We ran r2SCAN+rVV10 on the band of the N-H stretch of weakly hydrogen-bonded NH bonded to two Si (2 modes per cell) at the reacting site before the step N-H* + MoCl5 → N-MoCl4* + HCl on β-Si3N4(0001) with 6.0 NH2 and 6.0 NH per nm² (1.5 nm² cell) and found that its mean length of the stretching bonds is 1.021 Å, its Cartesian force constant between the bond's two atoms (along the bond) is 38.1 eV/Å² and its hydrogen-bond length from H to N is 2.24 Å. When the band of the Si-H stretch of SiH bonded to three Si (one mode per cell) at the reacting site before the step Si-H* + HfCl4 → Si-HfCl3* + HCl on H-terminated Si(110) (one H per surface Si atom) (computational cell 1.3 nm² in area) is calculated with r2SCAN+rVV10, the mean length of the stretching bonds is 1.495 Å and the Cartesian force constant between the bond's two atoms (along the bond) is 15.8 eV/Å². We ran r2SCAN+rVV10 on the band of the antisymmetric Si-C stretch of CH3 bonded to Si (mixed with the rock of CH3 bonded to Si; skeletal bend at Si bonded to two C, N and O; one mode per cell) at the reacting site after the step O-H* + SiMe3(NMe2) → O-SiMe2(NMe2)* + CH4 on SiO₂ (amorphous, surface OH: 4.1 nm⁻²) (computational cell 1.5 nm² in area) (remark: one small patch, and a learned potential made the glass; the product may have lower forms) and found that its mean length of the stretching bonds is 1.850 Å. We ran rev-vdW-DF2 on the band of the antisymmetric C-H stretch of CH3 bonded to Si (the higher in wavenumber of 2 such; 3 modes per cell) at the reacting site after the step SiMe3(NMe2) → SiMe3* + NMe2* on adsorbate-free α-Al₂O₃(0001) (computational cell 1.4 nm² in area) (remark: the product may have lower forms) and found that its mean length of the stretching bonds is 1.097 Å. We ran DFT (PBEsol) on the band of the Ge-F stretch of F bonded to Ge (6 modes per cell) on fluorinated rutile GeO2(110), with 5.6 terminal F and 5.6 bridging F per nm² (computational cell 1.1 nm² in area) and found that its mean length of the stretching bonds is 1.726 Å. We ran rev-vdW-DF2 on the band of the Hf-N stretch of N bonded to two C and Hf (mixed with the rock of CH3 bonded to N; skeletal bend at N bonded to two C and Hf; the 2nd highest in wavenumber of 3 such; one mode per cell) at the reacting site after the step O-H* + Hf(NEtMe)4 → O-Hf(NEtMe)3* + HNEtMe on Ge(100)-(2×1), with one OH and one H on each dimer, and every OH on the same side of the row (1.3 nm² cell) (remark: the product may have lower forms) and found that its mean length of the stretching bonds is 2.060 Å. When the band of the O-H stretch of hydrogen-bonded OH bonded to two Hf (one mode per cell) at the reacting site before the step O-H* + ZnEt2 → O-ZnEt* + C2H6 on hydroxylated monoclinic HfO2(-111), with 2.3 terminal OH and 2.3 bridging OH per nm² (1.3 nm² cell) is calculated with r2SCAN+rVV10, the mean length of the stretching bonds is 0.997 Å, the Cartesian force constant between the bond's two atoms (along the bond) is 34.0 eV/Å² and the hydrogen-bond length from H to O is 1.73 Å. When the band of the symmetric N-H stretch of hydrogen-bonded NH2 bonded to Al (one mode per cell) at the reacting site after the step N-H* + Hf(NMe2)4 → N-Hf(NMe2)3* + HNMe2 on saturated AlN(10-10) with one Al–NH₂ bond per topmost Al and one N–H bond per topmost N (computational cell 0.9 nm² in area) is calculated with DFT (PBEsol) (remark: the product may have lower forms), the mean length of the stretching bonds is 1.031 Å. We ran rev-vdW-DF2 on the band of the Ge-H stretch of GeH bonded to two Ge and Si (one mode per cell) at the reacting site after the step Si-H* + Hf(NMe2)4 → Si-Hf(NMe2)3* + HNMe2 on Si0.5Ge0.5(100)-(2×1), with one H on each dimer atom (1.2 nm² cell) (remark: one random arrangement of the alloy; the product may have lower forms) and found that its mean length of the stretching bonds is 1.564 Å. We ran r2SCAN+rVV10 on the band of the antisymmetric Ru-O stretch of O bonded to three Ru (8 modes per cell) on Ru(0001), with a quarter layer of O in hcp hollows (2×2) (computational cell 1.0 nm² in area) and found that its mean length of the stretching bonds is 2.004 Å and its Cartesian force constant between the bond's two atoms (along the bond) is 8.8 eV/Å². We ran DFT (PBEsol) on the band of the antisymmetric C-H stretch of CH3 bonded to C (6 modes per cell) at the reacting site after the step AsH2C(CH3)3(g) → AsHC(CH3)3* + H* (at two bonded surface atoms (bare Al and bare As)) on clean AlAs(110) (computational cell 1.4 nm² in area) (remark: the product may have lower forms) and found that its mean length of the stretching bonds is 1.106 Å.